Computed values

TaN in P-62m, dilute Al solute | r²SCAN | heat of solution of aluminum on the nitrogen sublattice: 6.87 eV | enthalpy of solution of Al substituting for N at the solubility limit: 7.80 eV | volume change per Al atom substituting for N: 14.3 Å3